Simulation summary

## the reaction SiH2Cl2* → SiHCl2* + H* on Co/Si-terminated CoSi(100) precovered with 0.6 iPr-dad per nm², 1.56 nm² cell, iPr-dad: 1,4-diisopropyl-1,4-diazabutadiene
harmonic transition-state theory on RPBE//rev-vdW-DF2 results
remark: an adsorbed state may be short-lived
log₁₀ of the forward rate constant k$_{f}$ (s⁻¹) at 200 °C: 9.5
log₁₀ of the forward rate constant k$_{f}$ (s⁻¹) at 300 °C: 10.2
log₁₀ of the forward rate constant k$_{f}$ (s⁻¹) at 400 °C: 10.7

## reaction SiHCl$_{3}$* → SiCl$_{3}$* + H* on Si-terminated CoSi$_{2}$(111) precovered with 3.6 CO per nm², surface cell area 1.12 nm²
harmonic transition-state theory on optB88-vdW//rev-vdW-DF2 results
remark: the same calculation in rev-vdW-DF2 missed its lab check on clean surfaces' barriers; may be too fast, as any rise to the separated fragments isn't counted
log₁₀ of the forward rate constant k$_{f}$ (s⁻¹) at 200 °C: 2.8
log₁₀ of the forward rate constant k$_{f}$ (s⁻¹) at 300 °C: 4.5
log₁₀ of the forward rate constant k$_{f}$ (s⁻¹) at 400 °C: 5.7
common logarithm of the reaction probability per surface collision from the gas phase at 300 °C, layer blocking not included: -6.4

## reaction Hf(NH2)(Cp)* + H* → Hf(NH2)* + CpH* on Hf/N-terminated HfN(100)
harmonic transition-state theory on r²SCAN+rVV10//rev-vdW-DF2 results
remark: the same calculation in rev-vdW-DF2 missed its lab check on barriers; close to its periodic image, so may depend on the cell's size; a lower minimum lies just before the saddle; only an estimate, as no saddle converged
200 °C forward rate constant per site at unit coverages, log10(k/s⁻¹): -12.6
300 °C forward rate constant per site at unit coverages, log10(k/s⁻¹): -8.2
400 °C forward rate constant per site at unit coverages, log10(k/s⁻¹): -5.1

## elementary step Ru(acac)2(CO)$_{2}$(ads) → Ru(acac)(CO)$_{2}$(ads) + acac(ads) on Si-precovered Ru(0001) (12.6 Si/nm²), 1.59 nm² cell, acac: acetylacetonate
harmonic transition-state theory on optB88-vdW//rev-vdW-DF2 results
remark: the same calculation in rev-vdW-DF2 missed its lab check on clean surfaces' barriers; the surface itself rearranges; an adsorbed state may be short-lived; the layer has a lower arrangement that the search missed; the search may have missed a lower arrangement of the layer; the path may rise further; only an estimate, as no saddle converged; may be too fast, as any rise to the separated fragments isn't counted
log₁₀ of the forward rate constant k$_{f}$ (s⁻¹) at 200 °C: 3.8
log₁₀ of the forward rate constant k$_{f}$ (s⁻¹) at 300 °C: 5.3
log₁₀ of the forward rate constant k$_{f}$ (s⁻¹) at 400 °C: 6.3

## reaction SiH4* → SiH3* + H* on Si-terminated IrSi(011) (axes b < a < c) precovered with 2.5 CH2CHCH2 per nm², surface cell area 1.57 nm²
harmonic transition-state theory on RPBE//rev-vdW-DF2 results
remark: the reactant is unbound in this method, so this means little
log₁₀ of the forward rate constant k$_{f}$ (s⁻¹) at 200 °C: 4.6
log₁₀ of the forward rate constant k$_{f}$ (s⁻¹) at 300 °C: 5.6
log₁₀ of the forward rate constant k$_{f}$ (s⁻¹) at 400 °C: 6.4

## elementary reaction cyclo[CH(SiI$_{2}$)CHCHCHCH]_ads → cyclo[CH(SiI)CHCHCHCH]_ads + I_ads over Si-terminated ZrSi$_{2}$(021) (axis setting c < a < b)
harmonic transition-state theory on RPBE//rev-vdW-DF2 results
remark: the saddle is mainly another motion than the bond's breaking
log₁₀ of the forward rate constant k$_{f}$ (s⁻¹) at 200 °C: 13.0
log₁₀ of the forward rate constant k$_{f}$ (s⁻¹) at 300 °C: 13.0
log₁₀ of the forward rate constant k$_{f}$ (s⁻¹) at 400 °C: 13.0
log10 k$_{b}$ (s⁻¹ per site, unit coverages) at 300 °C: 2.4

## CH$_{2}$OH* → CH$_{2}$* + OH* on Al-terminated Ni$_{2}$Al$_{3}$(10$\bar{1}$1)
harmonic transition-state theory on optB88-vdW//rev-vdW-DF2 results
remark: the same calculation in rev-vdW-DF2 missed its lab check on barriers
log₁₀ of the forward rate constant k$_{f}$ (s⁻¹) at 200 °C: 9.1
log₁₀ of the forward rate constant k$_{f}$ (s⁻¹) at 300 °C: 9.9
log₁₀ of the forward rate constant k$_{f}$ (s⁻¹) at 400 °C: 10.5
log10 k$_{b}$ (s⁻¹ per site, unit coverages) at 300 °C: -6.9

## reaction Ru(acac)2(CO)2* → Ru(CH3C(O)CC(CH3)O)(acac)(CO)2* + H* on Al-terminated RuAl(100) precovered with 4.3 C2H5 per nm², 1.61 nm² cell, acac: acetylacetonate
harmonic transition-state theory on r²SCAN+rVV10//rev-vdW-DF2 results
remark: the same calculation in rev-vdW-DF2 missed its lab check on clean surfaces' barriers; may be too fast, as any rise to the separated fragments isn't counted
log₁₀ of the forward rate constant k$_{f}$ (s⁻¹) at 200 °C: 10.0
log₁₀ of the forward rate constant k$_{f}$ (s⁻¹) at 300 °C: 10.6
log₁₀ of the forward rate constant k$_{f}$ (s⁻¹) at 400 °C: 11.0

## CH$_{2}$CHCHC* dissociation to CHCHCHC* and H* on C54-phase TiSi$_{2}$(131) with mixed Si/Ti termination (indexed with a < b < c)
harmonic transition-state theory on optB88-vdW//rev-vdW-DF2 results
remark: the same calculation in rev-vdW-DF2 missed its lab check on barriers; the barrier may be far too high, as the path may not begin at the reactant's lowest pose
log₁₀ of the forward rate constant k$_{f}$ (s⁻¹) at 200 °C: 1.3
log₁₀ of the forward rate constant k$_{f}$ (s⁻¹) at 300 °C: 3.3
log₁₀ of the forward rate constant k$_{f}$ (s⁻¹) at 400 °C: 4.8
log10 k$_{b}$ (s⁻¹ per site, unit coverages) at 300 °C: 3.0

## surface decomposition of SiI$_{3}$* to SiI$_{2}$* + I* on the Si termination of Mo$_{5}$Si$_{3}$(110)
harmonic transition-state theory on rev-vdW-DF2 results
remark: this method missed its lab check on barriers; the barrier may be too low, as DFT didn't follow the whole path; the saddle is mainly another motion than the bond's breaking
log₁₀ of the forward rate constant k$_{f}$ (s⁻¹) at 200 °C: 12.3
log₁₀ of the forward rate constant k$_{f}$ (s⁻¹) at 300 °C: 12.4
log₁₀ of the forward rate constant k$_{f}$ (s⁻¹) at 400 °C: 12.4
log10 k$_{b}$ (s⁻¹ per site, unit coverages) at 300 °C: 4.6

## bond-breaking step CH$_{3}$CH$_{2}$I* → CH$_{3}$CHI* + H* on fluorine-precovered molybdenum (110), 10.7 F nm⁻², surface cell area 1.12 nm²
harmonic transition-state theory on r²SCAN+rVV10//rev-vdW-DF2 results
remark: the same calculation in rev-vdW-DF2 missed its lab check on clean surfaces' barriers; the layer has a lower arrangement that the search missed; the layer rearranges into a higher form than its reference, and a lower one may exist
log₁₀ of the forward rate constant k$_{f}$ (s⁻¹) at 200 °C: 0.4
log₁₀ of the forward rate constant k$_{f}$ (s⁻¹) at 300 °C: 2.4
log₁₀ of the forward rate constant k$_{f}$ (s⁻¹) at 400 °C: 3.9

## the reaction TiF4* → TiF3* + F* on Al-terminated Al3Ti(110) precovered with 15.0 F per nm², 1.4 nm² cell
harmonic transition-state theory on rev-vdW-DF2 results
remark: this method missed its lab check on clean surfaces' barriers; the surface itself rearranges; an adsorbed state may be short-lived; the layer has a lower arrangement that the search missed; the layer rearranges into a higher form than its reference, and a lower one may exist; may include a further rebuilding of the surface; a lower path, on which other bonds change too, may exist; only an estimate, as no saddle converged; may be too fast, as any rise to the separated fragments isn't counted
log₁₀ of the forward rate constant k$_{f}$ (s⁻¹) at 200 °C: -15.3
log₁₀ of the forward rate constant k$_{f}$ (s⁻¹) at 300 °C: -10.6
log₁₀ of the forward rate constant k$_{f}$ (s⁻¹) at 400 °C: -7.3

## bond scission in SiH$_{3}$CH$_{3}$* yielding SiH$_{2}$CH$_{3}$* + H* on Si-terminated NiSi$_{2}$(111) after adsorption of an additional 15.6 Si atoms nm⁻², surface cell area 1.15 nm²
harmonic transition-state theory on RPBE//rev-vdW-DF2 results
remark: the reactant is unbound in this method, so this means little
log₁₀ of the forward rate constant k$_{f}$ (s⁻¹) at 200 °C: 1.6
log₁₀ of the forward rate constant k$_{f}$ (s⁻¹) at 300 °C: 3.3
log₁₀ of the forward rate constant k$_{f}$ (s⁻¹) at 400 °C: 4.6

## reaction Si3H8* + F* → SiH3SiH2SiH2* + HF* on Si-terminated PtSi(011) (axes b < a < c) precovered with 5.1 F per nm², surface cell area 1.58 nm²
harmonic transition-state theory on RPBE//rev-vdW-DF2 results
remark: it may split as it lands; the surface itself rearranges
200 °C forward rate constant per site at unit coverages, log10(k/s⁻¹): -9.2
300 °C forward rate constant per site at unit coverages, log10(k/s⁻¹): -5.4
400 °C forward rate constant per site at unit coverages, log10(k/s⁻¹): -2.7

## the reaction Al(CH3)2Cl* + NiCl2* → Al(CH3)2Cl2* + NiCl* on Al/Ni-terminated NiAl(110)
harmonic transition-state theory on rev-vdW-DF2 results
remark: this method missed its lab check on barriers; further bonds break past the saddle
200 °C forward rate constant per site at unit coverages, log10(k/s⁻¹): 9.7
300 °C forward rate constant per site at unit coverages, log10(k/s⁻¹): 10.1
400 °C forward rate constant per site at unit coverages, log10(k/s⁻¹): 10.5
log10 k$_{b}$ (s⁻¹ per site, unit coverages) at 300 °C: 11.7

## reaction Zr(N(CH3)2)* → Zr* + N(CH3)2* on Al-terminated D023-ZrAl3(110)
harmonic transition-state theory on r²SCAN+rVV10//rev-vdW-DF2 results
remark: the same calculation in rev-vdW-DF2 missed its lab check on barriers; the barrier may be too low, as DFT didn't follow the whole path; an earlier saddle may be higher
log₁₀ of the forward rate constant k$_{f}$ (s⁻¹) at 200 °C: 0.9
log₁₀ of the forward rate constant k$_{f}$ (s⁻¹) at 300 °C: 2.8
log₁₀ of the forward rate constant k$_{f}$ (s⁻¹) at 400 °C: 4.2
log10 k$_{b}$ (s⁻¹ per site, unit coverages) at 300 °C: 3.8

## the reaction RhCl(PF3)2* → RhCl(PF3)* + PF3* on Rh(211) precovered with 7.9 O per nm², 1.78 nm² cell
harmonic transition-state theory on RPBE//rev-vdW-DF2 results
remark: the surface itself rearranges; the layer rearranges into a higher form than its reference, and a lower one may exist; it may split as it lands; the barrier may be far too high, as the path may not begin at the reactant's lowest pose; may be too fast, as any rise to the separated fragments isn't counted
log₁₀ of the forward rate constant k$_{f}$ (s⁻¹) at 200 °C: 3.0
log₁₀ of the forward rate constant k$_{f}$ (s⁻¹) at 300 °C: 4.6
log₁₀ of the forward rate constant k$_{f}$ (s⁻¹) at 400 °C: 5.7

## the reaction iPr-dad* → CH3CH(CH3)NCHCH* + CH3CH(CH3)N* on Ni/Si-terminated NiSi(010) (axes b < a < c), iPr-dad: 1,4-diisopropyl-1,4-diazabutadiene
harmonic transition-state theory on optB88-vdW//rev-vdW-DF2 results
remark: the same calculation in rev-vdW-DF2 missed its lab check on barriers
log₁₀ of the forward rate constant k$_{f}$ (s⁻¹) at 200 °C: 7.4
log₁₀ of the forward rate constant k$_{f}$ (s⁻¹) at 300 °C: 8.4
log₁₀ of the forward rate constant k$_{f}$ (s⁻¹) at 400 °C: 9.1
log10 k$_{b}$ (s⁻¹ per site, unit coverages) at 300 °C: -1.5
log10 of the probability of reaction per surface impingement from the gas at 300 °C: 0.0

## reaction Ir(EtCp)(cod)* → Ir(cyclo[C(CHCH3)CHCHCHCH])(cod)* + H* on Ir(211) precovered with 7.7 NH per nm², 1.82 nm² cell, cod: 1,5-cyclooctadiene
harmonic transition-state theory on rev-vdW-DF2 results
remark: this method missed its lab check on clean surfaces' barriers; an adsorbed state may be short-lived; may be too fast, as any rise to the separated fragments isn't counted
log₁₀ of the forward rate constant k$_{f}$ (s⁻¹) at 200 °C: -1.0
log₁₀ of the forward rate constant k$_{f}$ (s⁻¹) at 300 °C: 1.5
log₁₀ of the forward rate constant k$_{f}$ (s⁻¹) at 400 °C: 3.2

## reaction Al(dmap)Cl* → Al(dmap)* + Cl* on Al/Cu-terminated η2-CuAl(001) (axes b < c < a), dmap: 1-dimethylamino-2-propoxide
harmonic transition-state theory on rev-vdW-DF2 results
remark: this method missed its lab check on barriers; the saddle has no imaginary mode on a rigid slab
log₁₀ of the forward rate constant k$_{f}$ (s⁻¹) at 200 °C: 7.8
log₁₀ of the forward rate constant k$_{f}$ (s⁻¹) at 300 °C: 8.6
log₁₀ of the forward rate constant k$_{f}$ (s⁻¹) at 400 °C: 9.1
log10 k$_{b}$ (s⁻¹ per site, unit coverages) at 300 °C: 9.5

## reaction SiH3CH3* → CH3* + SiH3* on Si-terminated tetragonal WSi2(112) precovered with 4.8 CH3 per nm², surface cell area 1.24 nm²
harmonic transition-state theory on RPBE//rev-vdW-DF2 results
remark: the surface itself rearranges; the layer rearranges into a higher form than its reference, and a lower one may exist; DFT didn't follow the whole path; further bonds break past the saddle; the reactant is unbound in this method, so this means little
log₁₀ of the forward rate constant k$_{f}$ (s⁻¹) at 200 °C: -18.4
log₁₀ of the forward rate constant k$_{f}$ (s⁻¹) at 300 °C: -13.4
log₁₀ of the forward rate constant k$_{f}$ (s⁻¹) at 400 °C: -9.8

## splitting of adsorbed SiHF into adsorbed SiF and one hydrogen adatom on the silicon-terminated (210) face of HfSi (axis lengths b < c < a)
harmonic transition-state theory on optB88-vdW//rev-vdW-DF2 results
remark: the same calculation in rev-vdW-DF2 missed its lab check on barriers
log₁₀ of the forward rate constant k$_{f}$ (s⁻¹) at 200 °C: 7.7
log₁₀ of the forward rate constant k$_{f}$ (s⁻¹) at 300 °C: 8.7
log₁₀ of the forward rate constant k$_{f}$ (s⁻¹) at 400 °C: 9.4
log10 k$_{b}$ (s⁻¹ per site, unit coverages) at 300 °C: 11.1

## the reaction SiH4* → SiH3* + H* on Si-terminated TaSi2(10-12) precovered with 17.7 Ta per nm², 1.53 nm² cell
harmonic transition-state theory on optB88-vdW//rev-vdW-DF2 results
remark: the same calculation in rev-vdW-DF2 missed its lab check on clean surfaces' barriers; an adsorbed state may be short-lived; it may split as it lands; the layer has a lower arrangement that the search missed
log₁₀ of the forward rate constant k$_{f}$ (s⁻¹) at 200 °C: 12.3
log₁₀ of the forward rate constant k$_{f}$ (s⁻¹) at 300 °C: 12.4
log₁₀ of the forward rate constant k$_{f}$ (s⁻¹) at 400 °C: 12.6

## the reaction SiCl2I* → SiClI* + Cl* on Sc/Si-terminated ScSi(010) (axes c < a < b)
harmonic transition-state theory on r²SCAN+rVV10//rev-vdW-DF2 results
remark: the same calculation in rev-vdW-DF2 missed its lab check on barriers
log₁₀ of the forward rate constant k$_{f}$ (s⁻¹) at 200 °C: 11.2
log₁₀ of the forward rate constant k$_{f}$ (s⁻¹) at 300 °C: 11.5
log₁₀ of the forward rate constant k$_{f}$ (s⁻¹) at 400 °C: 11.7
log10 k$_{b}$ (s⁻¹ per site, unit coverages) at 300 °C: 2.6